a-SiO$_2$ slab with 4.1 surface OH per nm², reaction O-H* + AlMe3 → O-AlMe2* + CH4 (AlMe3 = trimethylaluminium) at a full inhibitor layer of acetic acid (bound by AcOH + OH* → C2H3O2* + H2O; 3.4 per nm²), simulation cell cross-section 1.45 nm² by rev-vdW-DF2//r2SCAN+rVV10 (remark: not checked against measurements; one patch of a glass that a learned potential made; the slab has a lower form) => E$_{TS}$ relative to the separated reactants -0.03 eV, E$_a$ from the adsorbed state 1.03 eV, inhibitor-induced shift in transition-state energy (inhibited minus uninhibited surface, each at its best site) 0.76 eV, reaction energy from the separated reactants to the adsorbed products -2.42 eV, reaction energy including product desorption, relative to the separated reactants -2.25 eV
clean (0001) facet of Ru, reaction Hf(NMe2)4 → Hf(NMe2)3* + NMe2* (Hf(NMe2)4 = tetrakis(dimethylamido)hafnium) at a full inhibitor layer of butanoic acid (bound by nPrCOOH → C4H7O2* + ½ H2; 6.3 per nm²), less one molecule per cell,, simulation cell cross-section 1.57 nm² by rev-vdW-DF2//r2SCAN+rVV10 (remark: not checked against measurements; from a constrained structure, not a true saddle) => E$_{TS}$ relative to the separated reactants 4.58 eV, E$_a$ from the adsorbed state 5.08 eV, inhibitor-induced shift in transition-state energy (inhibited minus uninhibited surface, each at its best site) 7.14 eV
a-HfO$_2$ slab with 6.7 surface OH per nm², reaction [C4H4N]* + HfCp(NMe2)3 → NMe2* + [C4H4N]Hf(C5H5)(NMe2)2 (HfCp(NMe2)3 = (cyclopentadienyl)tris(dimethylamido)hafnium) at a full inhibitor layer of pyrrole (bound by pyrrole + OH* → C4H4N* + H2O; 3.3 per nm²), less one molecule per cell,, simulation cell cross-section 1.19 nm² by ωB97M-V//r2SCAN+rVV10 (remark: not checked against measurements; from a constrained structure, not a true saddle; one patch of a glass that a learned potential made) => E$_{TS}$ relative to the separated reactants -0.35 eV, E$_a$ from the adsorbed state 1.14 eV
clean (110) facet of W, reaction [C6H5N]H* + HfCp2Me2 → [C6H5N]Hf(C5H5)2Me* + CH4 (HfCp2Me2 = bis(cyclopentadienyl)dimethylhafnium) at a full inhibitor layer of aniline (bound by aniline → C6H6N* + ½ H2; 2.0 per nm²), simulation cell cross-section 1.48 nm² by optB88-vdW//r2SCAN+rVV10 (remark: not checked against measurements) => E$_{TS}$ relative to the separated reactants -0.07 eV, E$_a$ from the adsorbed state 0.96 eV, reaction energy from the separated reactants to the adsorbed products -2.14 eV, reaction energy including product desorption, relative to the separated reactants -1.84 eV